First-principles data

GGA-PBE predicts that FeZrCaSrO$_6$ [F$\bar{4}$3m] has a heat of formation of -2.6 eV/atom.

PET-OMat-S (machine-learned potential) predicts that AlCr$_4$N$_3$ [P6$_3$/mmc] has a lowest zone-center optical phonon frequency (negative if imaginary) of 51.73 cm^-1.

MACE-MPA-0 (machine-learned potential) gives SrRuO3 [I4/mcm] (-1.6% biaxial strain in the (001) plane) an elastic strain energy of 3.561 meV/atom and a half-trace of the in-plane stress tensor (compression negative) of -2.907 GPa.

GGA-PBE predicts that K4MnPtF12 [R-3m] has a heat of formation of -2.4 eV/atom.

GGA-PBEsol predicts that alpha-Ga$_2$O$_3$ has a ΔE (vs. C2/m phase) of 8.70 meV/atom.

GGA-PBE predicts that CoBiS$_3$ [P4mm] (+2% axial strain in the [001] direction) has a DOS near E$_F$ (about ±0.2 eV) of 0.756 states/eV per atom.

MACE-MPA-0 (machine-learned potential) predicts that Li6CS [P-6m2] has a lowest zone-center optical phonon frequency (negative if imaginary) of 129.2 cm^-1.

GGA-PBE predicts that ordered Sn$_{0.1}$Ge$_{0.1}$Si$_{0.8}$ [R3m] (+0.75% biaxial strain parallel to (0001)) has a lattice strain perpendicular to the (0001) planes of -0.297 %.

CHGNet 0.3.0 (machine-learned potential) gives Sn3SSeTe [I4mm] (+2% biaxial strain in the (100) plane) an elastic strain energy of 0.938 meV/atom and a half-trace of the in-plane stress tensor (compression negative) of 0.217 GPa.

GGA-PBEsol gives Co$_3$Nb$_3$Ge$_2$Si [P$\bar{6}$2m] (-3% biaxial strain parallel to (10$\bar{1}$0)) a c of 3.557 Å, a density of 8.825 g/cm³, a nearest-neighbor distance averaged over all atoms of 2.401 Å, a shortest center-to-vertex distance in the Co coordination polyhedron of 2.283 Å, a longest center-to-vertex distance in the Co coordination polyhedron of 2.900 Å and a lattice strain perpendicular to the (10$\bar{1}$0) planes of 3.111 %.

GGA-PBE gives AlInPAs [P3m1] a theoretical minimum direct band gap of 0.822 eV.

r²SCAN predicts that Sn$_2$SrPbO$_6$ [P4/mmm] has an electron effective mass m* of 0.26 m_e.